Calculations on the (0001) surface of Ag$_{8}$Cu in P-31m (13.9-Å-thick slab) with PBEsol yield a work function Φ of 4.54 eV. With LDA, we obtain for the (110) surface of YSc$_{4}$ in I4/mmm (9.3-Å-thick slab) a work function Φ of 3.01 eV. Calculations on Cl substituting for Se (site 1 of 3) in a sheet of In6TeS2Se3 (11.1% Cl) with BLYP+D3(BJ) (remark: doubtful) yield a work function Φ of 3.51 eV. Calculations on the (100) surface of Ti2Al5 in C2/m (11.3 Å film) with PBEsol yield a work function Φ of 3.81 eV. Calculations on the (100) surface of Ga7Al3 in C2/m (22.2 Å film) with r2SCAN yield a work function Φ of 4.20 eV. Calculations on a (001)-cut slab of Sc$_{3}$GeS$_{2}$ (around 11 Å thick, {110} surface in the parent cubic setting, substitutional Al on the outermost Sc sites) with HSE12s yield a work function Φ of 4.51 eV. Calculations on the (110) surface of Ta3Ru2Al in P4/mmm (6.3 Å film) with r2SCAN yield a work function Φ of 4.57 eV. With HSE12, we obtain for a (101)-cut slab of Au$_{2}$In (thickness ~9 Å, Bi replacing the outermost In atoms) (remark: doubtful: this k-mesh is coarse for a metal) a work function Φ of 4.10 eV. Calculations on the (10-10) surface of ScZr$_{2}$Zn$_{6}$ in P6/mmm (12.8-Å-thick slab) with vdW-DF2 yield a work function Φ of 4.65 eV. With r2SCAN, we obtain for a (110) film of Ti2TaMo3 (about 9 Å thick, with Nb for the outermost Ti) a work function Φ of 4.63 eV. With PBEsol, we obtain for the (100) surface of LaRuIrB2 in I-4m2 (3.9 Å film) a work function Φ of 4.71 eV. Calculations on the (110) surface of NbNi$_{2}$Al$_{3}$ in P4/mmm (8.1-Å-thick slab) with r²SCAN+rVV10 yield a work function Φ of 4.61 eV.